DFT results

a-InGaZnO4 obtained at a quenching rate of 270 K ps⁻¹, O atom (bonded to 2 Ga and 1 Zn; 2.79 Å from the defect) at interstitial H (charge -1; as H on metal; nearest metals Ga at 1.6 Å, Ga at 2.3 Å, In at 2.5 Å, Ga at 3.0 Å and Ga at 3.2 Å)
functional: r²SCAN
remark: such values missed their lab check; a learned potential made the glass; usually not the lowest form at this charge
C_Q(¹⁷O): 5.52 MHz
quadrupole asymmetry parameter η: 0.55